Computed values

CaLaCuAl₇ in P4mm | r2SCAN | magnitude of CQ(La) 29.0 MHz | max. NQR freq. (La) 6.20 MHz | electric field gradient Vzz at Cu -0.84 ×10²¹ V/m² | electric field gradient asymmetry η at the copper nucleus 0.00 | magnitude of CQ(Cu) 4.49 MHz | max. NQR freq. (Cu) 2.24 MHz
Mo₂Zn₉Al₃ in P3̄m1 | r2SCAN | magnitude of CQ(Al) 18.3 MHz | max. NQR freq. (Al) 5.34 MHz